Simulation summary

## Si0.5Ge0.5(100)-(2×1), with one H on each dimer atom, etch step (*Ge)2(*SiH)GeH + Cl2(g) → (*Ge)(*SiH)GeHCl + *GeCl (Cl2 breaking the Ge-Ge back bond), 1.22 nm² cell
rev-vdW-DF2//r²SCAN+rVV10 results
remark: not checked against measurements; one random arrangement of the alloy
E_ads before reaction (negative = bound): -0.33 eV
reaction energy ΔE_r from the isolated reactants to the product: -1.79 eV

## the reaction HCOO* → HCO* + O* on Rh(111)
harmonic transition-state theory on r²SCAN+rVV10//rev-vdW-DF2 results
remark: the same calculation in rev-vdW-DF2 missed its lab check on barriers; the slab's lower magnetic state isn't used
log10(k_f/s⁻¹) at 200 °C: 0.5
log10(k_f/s⁻¹) at 300 °C: 2.6
log10(k_f/s⁻¹) at 400 °C: 4.1
log10 of the reverse reaction rate per site in s⁻¹ at unit coverages and 300 °C: 4.8

## amorphous SiO2 (4.1 OH/nm²), etch step (*O)3SiF + HF(g) → (*O)2SiF2 + *OH (HF breaking the Si-O back bond), Si site, starting bonds (Å): F 1.58, O 1.60, O 1.61, O 1.63, cell 1.45 nm²
r²SCAN+rVV10 results
remark: this method missed its lab check on barriers; one patch of a glass that a learned potential made; one site of one small amorphous model; the reference surface relaxed to a lower form; the surface is metastable, as it has a lower form
reaction barrier with respect to the adsorbed reactant: 1.24 eV
transition state energy with respect to the separated reactants: 0.75 eV
reverse reaction barrier: 2.13 eV

## wurtzite ZnO (space group P63mc), F on O's site next to N on O's site, in its lowest form at each charge
r²SCAN results
remark: not checked against measurements
defect relaxation volume for q = 0: 5.0 Å^3
biaxial strain coefficient of the formation energy, (001) plane, tensile strain positive, charge state q = 0: -51 meV/%
dE_f/dε for uniaxial stress ∥ [100] (ε > 0 in tension, q = 0, min. over orientations): -15 meV/%
strain sensitivity of the defect formation energy under [100] uniaxial tensile stress, signed maximum over orientations (q = 0): -11 meV/%

## gas-phase reaction Ru(chd)(CO)3 → Ru(CO)3 + chd, chd: 1,3-cyclohexadiene
a collision-limit estimate on CCSD(T)//PBE0-D3(BJ) results
remark: not checked against measurements
log10 of the upper-bound first-order rate constant (s⁻¹) in the high-pressure limit at 200 °C: -10.6
log10 of the upper-bound first-order rate constant (s⁻¹) in the high-pressure limit at 300 °C: -5.1
log10 of the upper-bound first-order rate constant (s⁻¹) in the high-pressure limit at 400 °C: -1.3

## 5-layer stack of WSe2 in AbA CaC BcB CaC AbA stacking, stacking listed bottom to top, anions in uppercase
HSE06-D3(BJ) on r²SCAN+rVV10 geometries results
remark: not checked against measurements
ΔV (top vacuum − bottom vacuum): 0.0 mV
perpendicular 2D polarization P_⊥ (positive from bottom to top): 0.000 pC/m

## gas-phase dissociation AsH2Ph⁺ → AsH2⁺ + Ph
ωB97M-V//ωB97X-D3(BJ) results
remark: not checked against measurements
E_diss at 0 K: 3.95 eV

## SiH2N(CH3)2(ads) → SiHN(CH3)2(ads) + H(ads) on the Mo(110) surface
RPBE//rev-vdW-DF2 results
intrinsic activation energy of the surface step, from the adsorbed reactant: 0.20 eV

## cation-anion co-doped m-ZrO2 (P21/c), Ta on 3.12% of cation sites, N on 1.56% of anion sites, fully relaxed, single Zr31TaO63N SQS
HSE06 on r²SCAN+rVV10 geometries results
remark: not checked against measurements
energy relative to the polar o-phase (Pca2_1): -65.4 meV per formula unit

## cubic GaP, Au_Ga defect, spin magnetic moments of 2 and 1 μB in charge states 0 and -1, respectively
HSE results
remark: the spin is unsure; such barriers missed their lab check, and real ones can be far lower
Marcus-theory energy barrier to hole capture, initial charge -1: 0.31 eV

## hcp Ru(0001) / 7 atomic planes of Ta-terminated WC-type TaN(0001) / hcp Ru(0001) junction, bottom/middle/top, surface cell ratio 16:13:16, ε_max = 1.4%, in-plane rotation of close-packed rows between adjacent crystals 14° (lower interface), 14° (upper interface)
r²SCAN results
remark: this method missed its lab check; an idealized interface; it has moments that may be an artifact
W_ad between the TaN and the upper Ru: 5.56 J/m2

## monoclinic HfO2 (space group P21/c), Nb on Hf's site, charge +1
HSE results
Nb–O distance (5th nearest O atom): 2.07 Å
k_stretch(Nb–O) for the 5th nearest O: 4.0 eV/Å²
Nb–O distance (6th nearest O atom): 2.18 Å
k_stretch(Nb–O) for the 6th nearest O: 0.8 eV/Å²
Nb–O distance (7th nearest O atom): 2.23 Å
k_stretch(Nb–O) for the 7th nearest O: -2.2 eV/Å²

## rutile TiO2 with 1 Pb for Ti and 1 O vacancy in 8 formula units, lowest arrangement found, stress-free, space group Cm, the ideal rutile cell's axes a ≤ b
LDA results
remark: not checked against measurements; the rutile cell is partly reconstructed; undoped rutile TiO2 comes out much too soft; includes local shifts around the defects
mean polar off-centring of titanium along the a axis: 0.002 Å
b component of the average Ti polar displacement: 0.002 Å
c component of the average Ti polar displacement: 0.102 Å

## ZrO2:Gd (6.25 cat%) in the monoclinic P21/c phase with compensating V_O on 1.56% of sites, ε_xx = ε_yy = +3% referred to the polar phase's (001) plane, this phase's own lowest-energy orientation, one SQS realization, Zr30Gd2O63
r²SCAN+rVV10 results
unit-cell volume per cation site: 36.15 Å^3
in-plane film stress, averaged over the two in-plane directions (tensile > 0): 3.6 GPa

## monoclinic ZrO2 (space group P21/c), Y_Zr defect, charge -1, atom: O with 2 Zr at 2.00 to 2.10 Å and 1 Y at 2.18 Å, 2.2 Å from the defect
r²SCAN ΔSCF results
remark: such values missed their lab check
O 1s binding energy shift with respect to the corresponding site in the pristine bulk: -0.47 eV
O 1s binding energy minus its site-averaged value in the defect-free lattice: -0.69 eV
initial-state contribution to the O 1s core-level shift relative to the same site in the perfect crystal: -0.54 eV
screening contribution to the O 1s binding-energy shift with respect to the corresponding site in the pristine crystal: 0.07 eV

## clean TiN (100) facet, reaction C2H5O* + H2O → EtOH + OH* at a full inhibitor layer of ethanol (bound by EtOH → C2H5O* + ½ H2; 6.7 per nm²), cell footprint 1.78 nm²
r²SCAN+rVV10 results
remark: the reference surface relaxed to a lower form
H–O separation at the saddle point for the bond that forms: 1.14 Å
d_TS(O–H) of the bond cleaved in the reaction: 1.29 Å
d_TS(O–Ti) of the bond cleaved in the reaction: 2.05 Å
lower limit of the transition-state imaginary frequency: 301 1/cm
zero-point energy difference between the transition state and the separated reactants: 0.03 eV

## alpha-Al2O3 (space group R-3c), Ta_Al defect, dopant-favourable growth limit, (Δμ_Ta, Δμ_Al) = (-0.03, -1.7) eV with respect to the elements
r²SCAN with HSE06 band edges results
remark: not checked against measurements
defect formation energy at mid-gap: 1.88 eV

## NiSi (space group Pnma), Ag on Si's site
r²SCAN results
QTAIM atomic charge q(Ag): -0.08 e
Ag magnetic moment: 0.0 μB
relaxation volume ΔV_rel: 5.8 Å^3
shortest Ag-Ni interatomic distance: 2.49 Å
shortest Ag-Si interatomic distance: 2.66 Å

## SiH2CH3 adsorbed on Si-terminated TaSi2(10-12)
rev-vdW-DF2 results
remark: this method missed its lab check
formation energy (gas-phase references: CH4, SiH4, H2): -0.83 eV

## tetragonal P42/nmc Hf0.5Zr0.5O2 with Sc substituting 6.25% of the cation sites and charge-compensating vacancies on 1.56% of the O sites, ε_xx = ε_yy = 0% referred to the polar phase's (001) plane, this phase's own lowest-energy orientation, one SQS realization, Hf15Zr15Sc2O63
r²SCAN+rVV10 results
effective coordination number (ECN) of O: 3.3
average bond length of O: 2.140 Å

## amorphous Ga-Zn oxide (Ga:Zn = 1:1), O vacancy holding one H (charge 0; as H on metal; the missing O was bonded to 3 Ga; nearest metals Ga at 1.8 Å, Ga at 1.9 Å, Ga at 2.3 Å, Zn at 3.1 Å and Zn at 3.2 Å)
r²SCAN results
remark: not checked against measurements; a learned potential made the glass; this form is never the stable one in HSE06
root-mean-square width of the entire electron spin resonance spectrum arising from indium, gallium and hydrogen hyperfine interactions: 69.2 mT
overall ESR hyperfine broadening from In, Ga and H nuclei (standard deviation σ, single dominant nucleus excluded): 26.8 mT
participation ratio (PR) of the spin density as a fraction of a roughly 160-atom cell: 0.043

## Ta3I7 (space group Cmce)
optB88-vdW//rev-vdW-DF2 results
remark: not checked against measurements
Gibbs energy of formation, harmonic approximation, 200 °C, I2 pressure 1 bar, from solid Ta: -0.495 eV atom⁻¹
Gibbs energy of formation, harmonic approximation, 300 °C, I2 pressure 1 bar, from solid Ta: -0.436 eV atom⁻¹
Gibbs energy of formation, harmonic approximation, 400 °C, I2 pressure 1 bar, from solid Ta: -0.378 eV atom⁻¹

## β-ZrF4(100), reaction Zr* + 4 F* + 4 HCl(g) → Zr vacancy + ZrCl4(g) + 4 HF(g) at a top Zr atom (originally bonded to 6 F), 1.54 nm² cell
HSE06-D3(BJ)//r²SCAN+rVV10 results
remark: r2SCAN+rVV10 missed its lab check on which materials etch
energy of the overall reaction per atom removed: 3.66 eV

## H2(ads) on Ru(10-15) with an initial EtCp coverage of 2.4 per nm², 1.69 nm² of surface per periodic cell
RPBE//rev-vdW-DF2 results
remark: the same calculation in rev-vdW-DF2 missed its lab check on clean surfaces; it may split as it lands; the clean surface's cell may differ in width
weakening of adsorption relative to the clean surface (positive if weaker): 0.31 eV